Task: estimate the HSE06 result for Sc on Hf's site in HfO2 (Pca21) (charge +1, spin 1, about C1 symmetry, nucleus: Sc with 7 O at 2.08 to 2.28 Å, part of the defect, 2.15 Å from the atom with the most spin) (remark: transition-metal guests' couplings missed their lab check; a lower, rearranged state exists; the electron may be partly the host's own).
Answer: principal ⁴⁵Sc hyperfine value (smallest in size) -11.1 MHz, principal ⁴⁵Sc hyperfine value (middle in size) -11.9 MHz, principal ⁴⁵Sc hyperfine value (largest in size) -12.5 MHz and core-polarization part of the isotropic ⁴⁵Sc hyperfine coupling 1.27 MHz

Task: estimate the HSE06 on r2SCAN geometries result for an O atom (bonded to 1 In and 2 Ga; 3.68 Å from the defect) at an O vacancy (charge +2; the missing O was bonded to 2 In, 1 Ga and 1 Zn; nearest metals In at 2.3 Å, Zn at 2.3 Å, In at 2.9 Å, Ga at 2.9 Å and Ga at 3.4 Å) in amorphous In-Ga-Zn oxide (In:Ga:Zn = 2:3:1) (remark: such values missed their lab check; a learned potential made the glass).
Answer: quadrupole coupling C_Q of ¹⁷O 4.42 MHz